First-principles data

| Formula | Space group | Method | Remark | Result |
|---|---|---|---|---|
| HfWCu4 | F-43m | PET-OMat-S (machine-learned potential) | - | Hill-averaged shear modulus GH 66.01 GPa; VRH-averaged elastic modulus E 174.2 GPa; c11 248.1 GPa; c12 116.8 GPa; c44 66.26 GPa; νH 0.319 |
| EuMn2As2 | P-3m1 | DFT (r2SCAN) | not the ground state | magnetic moment per atom 3.27 μ_B/atom |
| La4SnSe2S | I4/mmm | hybrid DFT (HSE06) | - | mean density of states in a window of roughly ±0.4 eV centred on EF 0.350 states/eV per atom; Hill-averaged shear modulus GH 37.83 GPa; VRH-averaged elastic modulus E 95.48 GPa; c11 159.8 GPa; c12 17.76 GPa; c13 18.93 GPa |
| Ca5S4Se | C2/m | mTASK | - | directionally averaged hole effective mass (harmonic mean) 0.647 mₑ |